Simulation summary

[optB88-vdW//rev-vdW-DF2] the reaction CCHC* → CHC* + C* on Ru(0001) (remark: not checked against measurements): reaction energy for separately adsorbed reactants and products = -0.30 eV